First-principles data

crystal; space group; functional; theoretical band gap [eV]
GaKTa₄Te₄; Immm, #71; DFT-HSE06; 0.00